LaZnSi (I41md)
functional: TASK
near-Fermi-level density of states (DOS, window half-width ≈ 0.4 eV): 0.510 states/eV per atom